Computed values

InGaZnO4 in a low-density amorphous state at 5.24 g/cm³, O atom (neighbours Ga at 1.82 Å (which has 4 O), Zn at 1.90 Å (4 O), In at 2.15 Å (5 O); 2.56 Å from the defect) at interstitial H (charge 0; as H on metal; nearest metals Zn at 1.8 Å, In at 2.7 Å, In at 3.0 Å, Zn at 3.4 Å and Zn at 3.5 Å) | LAK on r2SCAN geometries (remark: a learned potential made the glass; this form is never the stable one in HSE06) | atomic s spin population ρs in the PAW sphere 0.005 electrons | atomic p spin population (PAW sphere) 0.090 electrons